formula & space group & theory & result \\
\hline
potassium tantalum sulfide (KTaS$_{3}$) & P6$_{3}$mc & HSE06 & calculated energy gap 0.79 eV \\
LiMn$_{2}$Al intermetallic & Fm$\bar{3}$m & r2SCAN & total magnetic moment per atom 0.00 μB/atom \\